Computed values

scission of the germanium–oxygen bond in Ge(OH)2F-OSiH3 (a molecular model for the oxide of SiGe) by HCl in water, 1 M pre-complexed etchant, +3 explicit H2O, associative route / r2SCAN-D4/SMD//B3LYP-D4 (remark: this method missed its lab check) / Gibbs energy barrier at 25 °C (largest rise from the reactants or any minimum reached first) 31.2 kJ/mol / log10 of the Eyring rate per bond in s⁻¹ (25 °C, 1 mol/L of preassociated etchant) 7.3
aqueous cleavage of the B-O bond of B(OH)2-OSi(OH)3 (a cluster model of borosilicate glass) by HF with H3PO4, 1 M pre-complexed etchant, +3 explicit H2O, associative route / LC-ωPBE-D3(BJ)/SMD//B3LYP-D4 (remark: this method missed its lab check) / Gibbs energy barrier at 25 °C (largest rise from the reactants or any minimum reached first) 54.9 kJ/mol / log10 of the Eyring rate per bond in s⁻¹ (25 °C, 1 mol/L of preassociated etchant) 3.2